Calculations on Y3SbTe2 in C2/m, monoclinic with r²SCAN+rVV10 yield a K_0 of 66 GPa.
Calculations on Ti2ZnIn in P4/mmm, tetragonal with DFT-PBEsol yield a K_0 of 115 GPa.
With DFT (r2SCAN), we obtain for Rh3Cu2 in R-3m, rhombohedral a K_0 of 226 GPa.
With DFT (r2SCAN), we obtain for MgZn3O4 in Pm-3m, cubic a K_0 of 186 GPa.
With r²SCAN+rVV10, we obtain for Hg8Zn3MoTe12 in P1, triclinic a K_0 of 42 GPa.
Calculations on Sc11W12SbO48 in P2/m, monoclinic with r²SCAN+U yield a K_0 of 213 GPa.
Calculations on Ni9GaB8 in Cmcm, orthorhombic with DFT (r2SCAN) yield a K_0 of 251 GPa.
Calculations on MnBe16Sn7Ge8As32 in P-4, tetragonal with DFT (r2SCAN) yield a K_0 of 72 GPa.
With DFT (r2SCAN), we obtain for Cs2NbF6 in P-3m1, trigonal a K_0 of 26 GPa.
Calculations on Cd4SeS3 in P-43m, cubic with DFT (r2SCAN) yield a K_0 of 58 GPa.
Calculations on Sr3PdGe3 in C2/m, monoclinic with r²SCAN+rVV10 yield a K_0 of 49 GPa.
With DFT (r2SCAN), we obtain for SrPdTeO6 in P312, trigonal a K_0 of 105 GPa.
With r²SCAN+rVV10, we obtain for PdTe in R-3m, rhombohedral a K_0 of 63 GPa.
Calculations on Ni2VGa in Fm-3m, cubic with DFT (r2SCAN) yield a K_0 of 207 GPa.
Calculations on Y3Pd2In3 in Cmcm, orthorhombic with DFT (r2SCAN) yield a K_0 of 82 GPa.
Calculations on PdBi in P6_3/mmc, hexagonal with r²SCAN+rVV10 yield a K_0 of 106 GPa.